BaFeSi4O10 (P4/ncc) by vdW-DF2 (remark: in its own antiferromagnetic order) => magnetic moment 0.00 μB per atom